First-principles data

FeRh7Bi16 in P1 was studied in r2SCAN+rVV10, where its magnetic moment equals 0.00 μB per atom.
Within r2SCAN meta-GGA, Al3Pt2V in P-3m1, trigonal (remark: the magnetic order is undecided) is found to have a magnetic moment of 0.01 μB per atom.
BeCu2O4 in Fd-3m, cubic was studied in r2SCAN+U, where its magnetic moment equals 0.57 μB per atom.
BiNi2Fe in I4/mmm, tetragonal was studied in r2SCAN+rVV10 (remark: the magnetic order is undecided), where its magnetic moment equals 1.00 μB per atom.
Within r2SCAN+U, Ti2WO6 in P-1 is found to have a magnetic moment of 0.00 μB per atom.
CoSbF6 in P-1, triclinic was studied in r2SCAN+U+rVV10, where its magnetic moment equals 0.00 μB per atom.
Fe2Ca2As3P in Pm, monoclinic was studied in r2SCAN meta-GGA, where its magnetic moment equals 0.00 μB per atom.
ZrRuO4 in Cmmm was studied in r2SCAN meta-GGA, where its magnetic moment equals 0.00 μB per atom.